First-principles data

According to transition-state theory on HSE06-D3(BJ)//r2SCAN+rVV10, the reaction SiH2CH3* + H* → SiH2* + CH4(g) (elimination from an adsorbed fragment; the group's CH3 leaves with the other site's H) at two bonded surface atoms (Si-SiH2CH3 and Si-H) on otherwise H-terminated Si(110) (1.25 nm² cell) (remark: not checked against measurements) has a log_10 of the elementary rate constant k in s⁻¹ for passage over the barrier at T = 400 °C of -7.0, a log_10 of the elementary rate constant k in s⁻¹ for passage over the barrier at T = 600 °C of -2.3, a log_10 of the elementary rate constant k in s⁻¹ for passage over the barrier at T = 800 °C of 0.7 and a log_10 of the elementary rate constant k in s⁻¹ for passage over the barrier at T = 1000 °C of 2.8.
According to ωB97M-V//ωB97X-D3(BJ), the gas-phase DEA reaction MoCl2Br + e⁻ → MoCl2 + Br⁻ (remark: not checked against measurements) has a minimum energy thermochemically required for the reaction at 0 K of 0.00 eV.
At the r2SCAN with spin–orbit coupling level, β′-AgZn (r2SCAN structure) shows a ballistic conductance per unit area across the (001) plane of 0.916 ×10¹⁵ S/m², a ballistic conductance per unit area across the (110) plane of 0.896 ×10¹⁵ S/m² and a ballistic conductance per unit area across the (111) plane of 0.950 ×10¹⁵ S/m².
According to PBEsol (partly with r2SCAN force constants) + T-matrix and Boltzmann transport, a selenium-on-germanium substitution (SeGe) in zinc blende Ge0.5Si0.5 (ordered model, charge +2, no free-carrier scattering, 1e20 defects/cm³) (remark: the same calculation in r2SCAN missed its lab check on dopants that give free carriers; from a small supercell, whose images affect the defect strongly; the real, disordered material conducts heat much less well) has a drop in κ_lat at T = 300 K of 22 % and a 300 K thermal resistivity rise due to defects of 2.7 m K/kW.
At the r2SCAN+rVV10 level, initially bare CoSi2(111), ending in a Si-Co-Si trilayer, after adsorbing 0.9 H per nm² (1.10 nm² cell) shows a surface work function of 5.26 eV and a Φ(modified) − Φ(unmodified) of -0.07 eV.
At the r2SCAN with semicore states level, an O atom (bonded to 2 Ga and 1 Zn at 1.81 to 1.93 Å) in amorphous InGaZnO4 quenched at 270 K/ps (defect-free, quenched sample 8) (remark: such values missed their lab check; a learned potential made the glass) shows a C_Q(¹⁷O) of 5.72 MHz.
According to r2SCAN+rVV10//rev-vdW-DF2, Al(CH3)2Cl* → Al(CH3)Cl* + CH3* on Al-terminated θ-CuAl2(001) (remark: this method puts whole depositions too far uphill) has a surface reaction energy ΔE, each adsorbate in its own cell of 0.03 eV.
According to vdW-DF2, CH3 on Ru(0001)-(1×1)-H with H in fcc hollow sites (coverage 0.99 per nm², intact) (remark: at best metastable, as a reacted form is lower in r2SCAN+rVV10) has a closest bonding distance of adsorbate C to surface Ru of 2.27 Å.
At the RPBE//rev-vdW-DF2 level, Al(C2H5)Br2 adsorbed on Al-terminated γ-TiAl(110) (remark: the same calculation in rev-vdW-DF2 missed its lab check on binding energies) shows a harmonic free energy of adsorption at 10 Pa and 200 °C of 0.45 eV, a harmonic free energy of adsorption at 10 Pa and 300 °C of 0.73 eV and a harmonic free energy of adsorption at 10 Pa and 400 °C of 1.00 eV.
At the DFT-PBEsol level, the perovskite phase of BaZrO3 ((110) film at 0% biaxial strain, space group P-1, pseudocubic axes a ≤ b) (remark: the same calculation in PBEsol on the r2SCAN+rVV10 structure missed its lab check; its symmetry isn't settled) shows an optical relative permittivity parallel to a of 4.93, an ε^∞_bb of 4.98 and a high-frequency dielectric constant along c of 4.93.
At the PW6B95-D3(BJ)//ωB97X-D3(BJ) level, the C6H5NH2···Si(O)(OSiH3)2 reactant complex on the gas-phase reaction path to Si(OH)(OSiH3)2(NHC6H5) (singlet; second reactant: a molecular model of a silanone, which is an Si=O; surface modeled: silica) (remark: not checked against measurements) shows a ΔH_298 with respect to the isolated reactants of -129.9 kJ/mol.
According to r2SCAN+rVV10, monoclinic HfO2 (P21/c) alloyed with Ti at 6.25% of the metal sites (clamped to the polar phase's (111) plane at -1% biaxial strain, in its own lowest orientation, one quasi-random Hf30Ti2O64 cell) (remark: not checked against measurements; the monoclinic phase is strongly distorted) has an energy difference from the polar Pca2_1 film, E − E_film(Pca2_1) of 16.6 meV per formula unit.
At the r2SCAN molecular dynamics level, one impact of a neutral 5 eV Cl atom on monolayer MoS2 (incident along the normal, aimed at a point 0.1 Å from the highest Mo atom, on a line that passes 1.77 Å from S at the top and 1.80 Å from S at the top, slab at 0 K) (remark: one trajectory, not a mean) shows a max. Cl depth relative to the highest host atom (positive below, negative above) of -1.10 Å, a closest-approach distance r_min of the projectile to any molybdenum atom of 2.73 Å, a closest-approach distance r_min of the projectile to any sulfur atom of 2.05 Å, a max. recoil energy (target S atoms) of 0.75 eV and a max. recoil energy (target Mo atoms) of 0.26 eV.
According to CCSD(T)//ωB97X-D3(BJ), dissociative ionization of gaseous CoH2Cl into CoHCl + H⁺ + 2 e⁻ by electron impact (remark: not checked against measurements; some of this molecule's thresholds have a large triples correction; a ground state's spin is unsure; a species has a lower, rearranged form) has a minimum energy thermochemically required for the reaction at 0 K of 14.63 eV.
According to r2SCAN+rVV10, Sr2TiO4 in the Ruddlesden-Popper structure with 1 substitutional Sn on the Ti sublattice per 4-formula-unit cell (stress-free, space group P4/m) (remark: not checked against measurements) has a fractional contribution of oxygen to the valence band edge of 0.98 and a relative contribution of Ti orbitals to the CB edge of 0.95.
At the LDA on r2SCAN+rVV10 geometries level, a slab model of the monoclinic ZrO2 (110) surface (P21/c, free-standing, 8 cation layers) (with 2 × (O replaced by 2 F) on each face per 39 Å² cell) (remark: not checked against measurements) shows a surface energy per unit area (mean of both faces, relative to the crystal and free HF and H2O at 0 K) of -0.3 J m-2, an E_rel w.r.t. bulk monoclinic P21/c, HF(g) and H2O(g) at 0 K of -95.6 meV per cation, a ΔE per O → 2 F exchange vs. the bare slab (HF in, H2O out, negative if favorable) of -2.263 eV and an absolute value of the vacuum-level discontinuity across the film of 0.00 eV.
At the scalar-relativistic r2SCAN level, a single gas-phase pair of neutral Ta and Pt atoms (lowest electronic state found) shows an energy spacing of the two most stable electronic configurations identified at an interatomic distance of 1.6 Å of 0.03 eV and an energy spacing of the two most stable electronic configurations identified at an interatomic distance of 1.8 Å of 0.03 eV.
According to DFT-r2SCAN, sodium interstitial in amorphous Nb2O5 (charge +1, Fermi level at mid-gap, mean over cells' lowest sites) (remark: not checked against measurements; a learned potential made the glass) has a heat of solution relative to bulk Na of -3.56 eV and a dissolution energy with respect to a free Na atom of -4.64 eV.
According to DFT-r2SCAN, Cl at the coincidence boundary between Cu (111) and 3C-SiC (-1-1-1) terminated by C (most stable site, one solute atom per 0.72 nm², matched at 13:9 surface cells, rotated by 13.9°, SiC strained by -1.4% and -1.4%) (remark: an idealized interface, with no sites tried inside the SiC) has a closest Cl-C separation at the solute atom of 1.80 Å, a q_Bader of the Cl solute of -0.40 e and a volume of the Voronoi polyhedron around the Cl solute of 12.7 Å3.
According to B3LYP-D4/C-PCM with no outer waters, [Cu(CH2N5)(OH)(H2O)3](aq) (square pyramidal, doublet, ligand bound by 1 ring N; ligand, in any protonation state: 5-aminotetrazolate) has a bond length d(Cu–N) to the ligand's ring donor atom of 1.976 Å, a copper–hydroxide bond length of 1.878 Å, a shortest Cu–O(water) distance of 2.106 Å and a longest Cu–OH2 bond length of 2.315 Å.
According to r2SCAN+rVV10, wurtzite-type GaN with lithium substituted on 4.17% and niobium on 4.17% of the cation sites (stress-free, one quasi-random Ga44Li2Nb2N48 cell) (remark: not checked against measurements) has a static dielectric constant perpendicular to c at fixed strain of 10.19 and a static dielectric tensor component ε33 at fixed strain of 11.63.
At the PBEsol on r2SCAN+rVV10 geometries level, a free-standing (011) film of 8 cation layers cut from polar orthorhombic (Pca21) HfO2 (polar axis c, with 1 × (O²⁻ added on the positive face and O²⁻ taken off on the negative face) per 37 Å² cell) (remark: not checked against measurements; includes the effect of the field from its faces' net charge; it may have no barrier to the lower form; only metastable) shows a surface excess energy per unit area relative to the parent crystal, averaged over both sides of 1.767 J m-2 and a ΔE vs. bulk monoclinic (P21/c) of 572.1 meV per cation.
According to r2SCAN ΔSCF, the hydrogen-hydrogen pair (H(i)–H(i)) in cubic yttrium oxide (charge 0, atom: O with 1 H at 0.99 Å, 4 Y at 2.36 to 2.64 Å and 1 O at 2.79 Å, 1.0 Å from the defect) (remark: such values missed their lab check) has an O 1s XPS chemical shift relative to the defect-free host of 2.48 eV, an O 1s BE shift due to initial-state effects, relative to the perfect lattice of 1.75 eV and a ΔEB(O 1s) due to final-state effects (vs. the pristine host) of 0.73 eV.
At the r2SCAN+rVV10//rev-vdW-DF2 level, Me-amd adsorbed on Al/Ni-terminated NiAl(110) precovered with 4.9 CN per nm² (1.64 nm² cell, Me-amd: N,N'-dimethylacetamidinate) (remark: the same calculation in rev-vdW-DF2 missed its lab check on clean surfaces; the clean surface's cell may differ in width) shows an E_ads − E_ads(clean surface), positive if weaker of -0.36 eV.
At the r2SCAN-D4/SMD//B3LYP-D4 level, Si–C bond cleavage by HF in the low-k organosilicate cluster model SiF3-CH3 in aqueous solution (no further explicit waters, etchant at 1 mol/L, direct path with no adduct) (remark: this method missed its lab check) shows a free energy of the pre-reaction complex with respect to the isolated reactants at 25 °C of 19.7 kJ/mol, a Gibbs energy of the transition state relative to the separated reactants (Si-F forms, Si-C breaks and H transfer, 25 °C) of 150.3 kJ/mol and a G_rel of the product complex (25 °C, reference: infinitely separated reactants) of -80.8 kJ/mol.
At the RPBE//r2SCAN+rVV10 level, the reaction C2H5O* + H2O → EtOH + OH* at a full inhibitor layer of ethanol (bound by EtOH → C2H5O* + ½ H2; 4.7 per nm²) on clean Cu(111) surface (1.48 nm² cell) (remark: r2SCAN+rVV10 missed its lab check on layers' densities and losses) shows an energy of the transition state with respect to the separated reactants of 0.26 eV, a final-state energy with products adsorbed, relative to reactants at infinite separation of 0.07 eV, a ΔEr for non-interacting reactants going to non-interacting products of -0.20 eV and an energy cost of desorbing the volatile by-product of -0.27 eV.
At the RPBE//rev-vdW-DF2 level, the rearrangement of Ti(NH3)F4* into Ti(NH2)(HF)F3* on the N/Ti termination of TiN(100) shows an ETS − EIS, with the adsorbed reactant as initial state of 1.53 eV.
At the LAK on r2SCAN geometries level, an O atom (bonded to 4 Ga; 3.62 Å from the defect) at an O vacancy (charge 0; the missing O was bonded to 3 Ga; nearest metals Ga at 1.6 Å, Ga at 1.7 Å, Ga at 2.4 Å, Ga at 2.8 Å and Ga at 3.2 Å) in amorphous In-Ga-Zn oxide (In:Ga:Zn = 1:4:1) (remark: such values missed their lab check; a learned potential made the glass) shows a C_Q(¹⁷O) of 2.71 MHz.
According to DFT-r2SCAN, an In atom (bonded to 5 O; 3.42 Å from the defect) at an O vacancy holding one H (charge +1; as H on metal; the missing O was bonded to 4 In; nearest metals In at 2.2 Å, In at 2.2 Å, In at 2.5 Å, In at 3.1 Å and Zn at 3.4 Å) in In-Ga-Zn oxide (amorphous, 10:1:1 metal atomic ratio) (remark: such values missed their lab check, which had only other elements; a learned potential made the glass) has an indium-115 quadrupolar coupling C_Q of 398 MHz and an electric field gradient asymmetry parameter of 0.23.
At the DFT (LDA) level, In-doped rocksalt GaN with 33.3% of the cation sites substituted (stress-free, one quasi-random Ga32In16N48 cell) (remark: the same calculation in r2SCAN+rVV10 missed its lab check) shows an energy relative to the wurtzite phase of 722.8 meV per formula unit.
At the transition-state theory on ωB97M-V//r2SCAN+rVV10 (no better than guessing on published processes) level, the initial uptake of dichlorobis(cyclopentadienyl)hafnium with no inhibitor on amorphous Si3N4 film surface (4.3 NH2/nm² and 4.3 NH/nm²) against amorphous SiO2 film surface (4.1 OH/nm²) (precursor at 10 Pa) (remark: r2SCAN+rVV10 missed its lab check on sticking probabilities; first steps on ideal surfaces, not a film's selectivity; one patch of a glass that a learned potential made; the reference surface relaxed to a lower form; the slab has a lower form; this approach missed its lab check on selectivity; uptake on SiO2 may be too low) shows a difference in log10 uptake rate between Si3N4 and SiO2 (250 °C, first minus second) of -3.3 and a difference in log10 uptake rate between Si3N4 and SiO2 (350 °C, first minus second) of -2.5.
According to ωB97M-V//ωB97X-D3(BJ), the gas-phase dissociative ionization e⁻ + BMe2(OMe) → BMe(OMe) + CH3⁺ + 2 e⁻ (remark: not checked against measurements) has a minimum energy thermochemically required for the reaction at 0 K of 14.17 eV.